Computed values

In2AlP3 [Cm]
functional: LDA
remark: doubtful: it includes the strain energy of another functional's geometry
E<sub>form</sub>: -0.3 eV atom⁻¹